[r2SCAN] La3Ru2Sn7 (space group P2/m, #10), neutral La self-interstitial (La_i), 24 atoms per supercell, pure elements as reference (remark: doubtful: it includes the strain energy of another functional's geometry): formation energy E_f = 3.03 eV